First-principles data

defect chalcopyrite In<sub>2</sub>HgTe<sub>4</sub> by AMSET without the carriers' screening of phonons (r²SCAN's bands fitted to HSE06's, with spin-orbit coupling) => hole mobility at 300 K (AMSET) 98 cm2/V·s, Seebeck coefficient calculated with AMSET at 300 K and a hole concentration of 10¹⁹ cm⁻³ 182 uV/K, σ (p = 10¹⁹ cm⁻³, 300 K, AMSET) 86 S/cm, hole drift mobility along the second-best axis at T = 300 K from AMSET 116 cm2/V·s, hole drift mobility μ computed using AMSET at a carrier density of 10¹⁹ cm⁻³ and 300 K 54 cm2/V·s, 1/τ<sub>POP</sub> (holes, pure crystal, 300 K) 46.4 per ps [experiment: In2HgTe4 (I-42m): hole mobility = 140 cm²/(V s) (298 K, p-type, approximate)]
Be<sub>2</sub>CuBS<sub>4</sub> (space group No. 31), temperature: 300, carriers: holes, doping: 19 by AMSET in r²SCAN with spin-orbit coupling => hole mobility at 300 K (AMSET) 60 cm2/V·s, Seebeck coefficient calculated with AMSET at 300 K and a hole concentration of 10¹⁹ cm⁻³ 403 uV/K
AlBiTeO<sub>6</sub> (space group No. 163), temperature: 300, carriers: holes, doping: 19 by AMSET in r²SCAN with spin-orbit coupling => hole mobility at 300 K (AMSET) 25 cm2/V·s, Seebeck coefficient calculated with AMSET at 300 K and a hole concentration of 10¹⁹ cm⁻³ 245 uV/K
rhombohedral cesium germanium chloride (space group No. 160), temperature: 300, carriers: holes, doping: 18 by AMSET in r²SCAN with spin-orbit coupling => hole mobility at 300 K (AMSET) 35 cm2/V·s, Seebeck coefficient at 300 K and a hole concentration of 10¹⁸ cm⁻³ (AMSET) 298 uV/K
Mg6SbPN2 (space group P4/mmm), temperature: 300, carriers: holes, doping: 19 by AMSET in r²SCAN => hole mobility at 300 K (AMSET) 106 cm2/V·s, Seebeck coefficient calculated with AMSET at 300 K and a hole concentration of 10¹⁹ cm⁻³ 167 uV/K, p-type PF_max (AMSET, 300 K) 7.3 μW/(cm K²)
ZnAl2As4 (space group P21), temperature: 300, bands: hse06, carriers: holes, doping: 19 by AMSET (r²SCAN's bands fitted to HSE06's, with spin-orbit coupling) => hole mobility at 300 K (AMSET) 95 cm2/V·s, hole drift mobility along the second-best axis at T = 300 K from AMSET 84 cm2/V·s, ratio of POP to total scattering rate for holes in the pristine crystal at T = 300 K 88 %, 1/τ<sub>POP</sub> (holes, pure crystal, 300 K) 19.5 per ps, hole drift mobility μ computed using AMSET at a carrier density of 10¹⁹ cm⁻³ and 300 K 45 cm2/V·s, σ (p = 10¹⁹ cm⁻³, 300 K, AMSET) 72 S/cm
SrPb3Ti4O12 (space group I4mm), temperature: 300, bands: hse06, carriers: holes, doping: 19 by AMSET (r²SCAN's bands fitted to HSE06's, with spin-orbit coupling) => hole mobility at 300 K (AMSET) 34 cm2/V·s, hole drift mobility along the second-best axis at T = 300 K from AMSET 41 cm2/V·s, ratio of POP to total scattering rate for holes in the pristine crystal at T = 300 K 56 %, 1/τ<sub>POP</sub> (holes, pure crystal, 300 K) 47.2 per ps, hole drift mobility μ computed using AMSET at a carrier density of 10¹⁹ cm⁻³ and 300 K 54 cm2/V·s, σ (p = 10¹⁹ cm⁻³, 300 K, AMSET) 86 S/cm
alpha-sodium antimony disulfide, temperature: 300, bands: hse06, carriers: holes, doping: 19 by AMSET (r²SCAN's bands fitted to HSE06's, with spin-orbit coupling) => hole mobility at 300 K (AMSET) 43 cm2/V·s, hole drift mobility along the second-best axis at T = 300 K from AMSET 49 cm2/V·s, ratio of POP to total scattering rate for holes in the pristine crystal at T = 300 K 98 %, 1/τ<sub>POP</sub> (holes, pure crystal, 300 K) 99.8 per ps, hole drift mobility μ computed using AMSET at a carrier density of 10¹⁹ cm⁻³ and 300 K 64 cm2/V·s, σ (p = 10¹⁹ cm⁻³, 300 K, AMSET) 102 S/cm